Q: What does r2SCAN+rVV10 and r2SCAN give for Ba2ScInS5 (Cmc21, orthorhombic) (remark: signs depend on the cell's orientation)?
A: The piezoelectric stress coefficient (e15) is 0.02 C/m², the piezoelectric stress coefficient (e24) is 0.11 C/m², the piezoelectric stress coefficient (e31) is -0.04 C/m², the piezoelectric stress coefficient (e32) is 0.25 C/m² and the piezoelectric stress coefficient (e33) is 0.23 C/m².

Task: estimate the r2SCAN result for Cd2OS (Cmc21, orthorhombic) (remark: signs depend on the cell's orientation).
Answer: piezoelectric stress coefficient (e15) 0.36 C/m², piezoelectric stress coefficient (e24) 0.42 C/m², piezoelectric stress coefficient (e31) 0.25 C/m², piezoelectric stress coefficient (e32) 0.33 C/m² and piezoelectric stress coefficient (e33) -1.40 C/m²

Q: What does r2SCAN+U and HSE06 give for La3Mo2O10 (P1, triclinic) (remark: signs depend on the cell's orientation)?
A: The piezoelectric stress coefficient (e11) is 0.01 C/m², the piezoelectric stress coefficient (e12) is 0.01 C/m², the piezoelectric stress coefficient (e13) is 0.13 C/m², the piezoelectric stress coefficient (e14) is 0.16 C/m², the piezoelectric stress coefficient (e15) is -0.24 C/m² and the piezoelectric stress coefficient (e16) is 0.39 C/m².

Q: What does r2SCAN give for Ga3PSe3 (Pmn21) (remark: signs depend on the cell's orientation)?
A: The piezoelectric stress coefficient (e15) is 0.24 C/m², the piezoelectric stress coefficient (e24) is 0.18 C/m², the piezoelectric stress coefficient (e31) is 0.14 C/m², the piezoelectric stress coefficient (e32) is 0.07 C/m² and the piezoelectric stress coefficient (e33) is 0.03 C/m².

Q: What does r2SCAN give for Mg2ZnSb2 (P3m1, trigonal) (remark: signs depend on the cell's orientation)?
A: The piezoelectric stress coefficient (e15) is -0.87 C/m², the piezoelectric stress coefficient (e22) is 0.06 C/m², the piezoelectric stress coefficient (e31) is 0.26 C/m² and the piezoelectric stress coefficient (e33) is -1.52 C/m².

Q: What does r2SCAN+rVV10 and r2SCAN give for Tl2HgGeTe4 (I-42m, tetragonal) (remark: signs depend on the cell's orientation)?
A: The piezoelectric stress coefficient (e14) is 0.40 C/m² and the piezoelectric stress coefficient (e36) is 0.40 C/m².

Q: What does r2SCAN and PBEsol+U give for PdCrSnO6 (P42nm, tetragonal) (remark: signs depend on the cell's orientation)?
A: The piezoelectric stress coefficient (e15) is -0.56 C/m², the piezoelectric stress coefficient (e31) is -0.10 C/m² and the piezoelectric stress coefficient (e33) is 0.11 C/m².

Task: estimate the r2SCAN+U and HSE06 result for TiVO4 (Pmn21, orthorhombic) (remark: signs depend on the cell's orientation).
Answer: piezoelectric stress coefficient (e15) -0.68 C/m², piezoelectric stress coefficient (e24) -0.02 C/m², piezoelectric stress coefficient (e31) -0.74 C/m², piezoelectric stress coefficient (e32) -0.51 C/m² and piezoelectric stress coefficient (e33) -0.06 C/m²

Q: What does r2SCAN+rVV10 and r2SCAN give for potassium tetrabromozincate (K2ZnBr4) (P21, monoclinic) (remark: signs depend on the cell's orientation)?
A: The piezoelectric stress coefficient (e34) is 0.02 C/m² and the piezoelectric stress coefficient (e36) is 0.00 C/m².

Q: What does r2SCAN give for trilithium heptaphosphide (Li3P7) (P212121, orthorhombic) (remark: signs depend on the cell's orientation)?
A: The piezoelectric stress coefficient (e14) is 0.11 C/m², the piezoelectric stress coefficient (e25) is 0.13 C/m² and the piezoelectric stress coefficient (e36) is 0.14 C/m².

Q: What does r2SCAN+U and HSE06 give for Ni2GaSbO6 (R3, rhombohedral) (remark: signs depend on the cell's orientation)?
A: The piezoelectric stress coefficient (e11) is -0.08 C/m², the piezoelectric stress coefficient (e14) is 0.05 C/m², the piezoelectric stress coefficient (e15) is 0.55 C/m², the piezoelectric stress coefficient (e22) is 0.24 C/m², the piezoelectric stress coefficient (e31) is 0.35 C/m² and the piezoelectric stress coefficient (e33) is 0.15 C/m².

Task: estimate the r2SCAN result for Sm(HCO2)3 (R3m) (remark: signs depend on the cell's orientation).
Answer: piezoelectric stress coefficient (e15) -0.16 C/m², piezoelectric stress coefficient (e22) 0.20 C/m², piezoelectric stress coefficient (e31) -0.08 C/m² and piezoelectric stress coefficient (e33) -0.37 C/m²

Q: What does r2SCAN+U and HSE06 give for Ca2Cr2O5 (Ima2, orthorhombic) (remark: signs depend on the cell's orientation)?
A: The piezoelectric stress coefficient (e15) is -0.27 C/m², the piezoelectric stress coefficient (e24) is -0.05 C/m², the piezoelectric stress coefficient (e31) is -0.57 C/m², the piezoelectric stress coefficient (e32) is -0.25 C/m² and the piezoelectric stress coefficient (e33) is 0.22 C/m².

Task: estimate the r2SCAN+rVV10 and r2SCAN result for SrAg2SiSe3S (P1, triclinic) (remark: signs depend on the cell's orientation).
Answer: piezoelectric stress coefficient (e31) 0.03 C/m², piezoelectric stress coefficient (e32) -0.08 C/m², piezoelectric stress coefficient (e33) 0.01 C/m², piezoelectric stress coefficient (e34) 0.01 C/m², piezoelectric stress coefficient (e35) 0.12 C/m² and piezoelectric stress coefficient (e36) 0.10 C/m²

Q: What does r2SCAN+U and PBEsol+U give for Ba5Mo2O10 (Cc) (remark: signs depend on the cell's orientation)?
A: The piezoelectric stress coefficient (e31) is 0.19 C/m², the piezoelectric stress coefficient (e32) is 0.17 C/m², the piezoelectric stress coefficient (e33) is 0.02 C/m² and the piezoelectric stress coefficient (e35) is -0.02 C/m².

Q: What does r2SCAN+U and HSE06 give for ZnCr2VO6 (P1, triclinic) (remark: signs depend on the cell's orientation)?
A: The piezoelectric stress coefficient (e21) is -0.27 C/m², the piezoelectric stress coefficient (e22) is 0.63 C/m², the piezoelectric stress coefficient (e23) is -0.02 C/m², the piezoelectric stress coefficient (e24) is -0.62 C/m², the piezoelectric stress coefficient (e25) is 0.01 C/m² and the piezoelectric stress coefficient (e26) is -0.30 C/m².